Calculated properties

Within r²SCAN, monoclinic NaCrSi2O6 in C2/c, #15 is found to have a magnetic moment per atom of 0.30 μB per atom. cubic WMn2Sn intermetallic in Fm-3m, #225 was studied in PET-OMat-S (machine-learned potential), where its formation energy per atom equals 0.13 eV atom⁻¹. Within r²SCAN, orthorhombic Ti3Ru2Al3 intermetallic in Pmm2, #25 (-0.8% uniaxial strain along [100]) is found to have a DOS within ~0.2 eV of EF of 0.618 states/eV per atom, a spin polarisation near the Fermi level of 1.91 % and a maximum local spin moment of 0.784 μB. Within rSCAN, Ag3BO3 in R32 (remark: doubtful: the average over energy may be far from the value at the Fermi level itself, and can even change the other way) is found to have a DOS within ~0.2 eV of EF of 0.204 states/eV per atom.